Simulation summary

HSE06+D3(BJ) predicts that S substituting for O near the interface of amorphous HfO2 on single-layer MoS2 (at a depth of 5.5 Å in amorphous HfO2 from interface 2, 3-fold coordinated by Hf) (remark: one site in one model; not converged with the cell's size; its depth differs with its charge; this method missed its lab check; includes rebonding) has a mass-weighted displacement ΔQ between charge states +2 and 0 of 28.3 amu^½ Å.

DD-r2SCAN predicts that the Al_Si–H_i center in β-silicon nitride (total magnetization (μB): 0 for q = 0, 1 for q = -1, metastable minimum for q = 0) (remark: one charge is never the lowest (negative U)) has a mass-weighted displacement ΔQ between charge states 0 and -1 of 1.90 amu^½ Å and a maximum atomic displacement between charge states 0 and -1 of 1.11 Å.

r2SCAN meta-GGA gives Os on Al's site in wurtzite AlN (space group P63mc) (net spin 1 μB at charge +2 and 0 μB at charge +1) a mass-weighted displacement ΔQ between charge states +2 and +1 of 1.47 amu^½ Å and a maximum atomic displacement between charge states +2 and +1 of 0.09 Å.

r2SCAN meta-GGA gives the Al_Si–H_i center in 4H-silicon carbide (space group No. 186) (at the k site of Si, total magnetic moment 1 μ_B for q = -1 and 0 μ_B for q = -2) (remark: one charge is never the lowest (negative U); the pair isn't bound at some charges) a mass-weighted displacement ΔQ between charge states -1 and -2 of 1.07 amu^½ Å and a maximum atomic displacement between charge states -1 and -2 of 0.22 Å.